Computed values

According to r2SCAN, CaInAlSe4 (space group I-4) (-2% biaxial strain in the (100) plane) has a volume of 28.5 Å³/atom. At the r2SCAN level, monoclinic Zn4HgO5 (space group C2/m) shows a volume of 11.0 Å³/atom. According to PBEsol, orthorhombic LiAgIn2Se4 (space group Ama2) has a volume of 26.7 Å³/atom. According to r2SCAN+D3(BJ), monoclinic Pd3TaTeSe7 (space group Pm) (under uniaxial strain of -2.4% in the [001] direction) has a volume of 21.7 Å³/atom.